compound	space group	system	method	remark	result
YNi2B2C	I4/mmm	+2.4% biaxial strain in the (100) plane	PBEsol	-	electron-phonon coupling constant λ 0.706; electrons' mean free path at 300 K 3.816 nm
orthorhombic CaLaSi2 (calcium lanthanum silicide)	Cmcm, orthorhombic	at the lattice parameters of BaLaSi2	PBEsol	-	electron-phonon coupling constant λ 0.354; electrons' mean free path at 300 K 5.359 nm
monoclinic Ta2Mo2CN	Pm, monoclinic	-	r²SCAN	-	electron-phonon coupling constant λ 0.540; electrons' mean free path at 300 K 5.308 nm
cubic La2ZnSi (lanthanum zinc silicide)	Fm-3m, cubic	-	r²SCAN	-	electron-phonon coupling constant λ 0.518; electrons' mean free path at 300 K 5.410 nm
A15 Mo3Sn	-	-	r²SCAN	-	electron-phonon coupling constant λ 0.470; electrons' mean free path at 300 K 5.689 nm
orthorhombic intermetallic YAuAg	Cmcm, orthorhombic	-	r²SCAN	-	electron-phonon coupling constant λ 0.382; electrons' mean free path at 300 K 7.690 nm
cubic intermetallic ZnLaYAl	F-43m, cubic	-	r²SCAN	-	electron-phonon coupling constant λ 0.445; electrons' mean free path at 300 K 4.998 nm
V3Rh5	Amm2	-	r²SCAN	-	electron-phonon coupling constant λ 0.915; electrons' mean free path at 300 K 2.470 nm
orthorhombic intermetallic Ti2WAu	Ama2, orthorhombic	-	r²SCAN	-	electron-phonon coupling constant λ 0.408; electrons' mean free path at 300 K 3.516 nm
ZrTiW	Imma	-	r²SCAN	-	electron-phonon coupling constant λ 0.646; electrons' mean free path at 300 K 1.827 nm
La3AlO	Pm-3m	-	PBEsol	-	electron-phonon coupling constant λ 0.293; electrons' mean free path at 300 K 8.514 nm
cubic intermetallic Ag7Pt	Fm-3m, cubic	at the lattice parameters of Rh7Pt	PBEsol	-	electron-phonon coupling constant λ 0.064; electrons' mean free path at 300 K 82.47 nm
TaTi2W3	Amm2	-	r²SCAN	-	electron-phonon coupling constant λ 0.787; electrons' mean free path at 300 K 2.692 nm
cubic Ba2P (barium phosphide)	Fm-3m, cubic	-	r²SCAN	doubtful: two programs disagree under PBEsol	electron-phonon coupling constant λ 0.324
cubic intermetallic PdAl	Pm-3m, cubic	at the lattice parameters of PdCu	PBEsol	-	electron-phonon coupling constant λ 0.358; electrons' mean free path at 300 K 18.21 nm
orthorhombic TaV2Ge6 (tantalum vanadium germanide)	C222, orthorhombic	-	r²SCAN	-	electron-phonon coupling constant λ 0.790; electrons' mean free path at 300 K 3.289 nm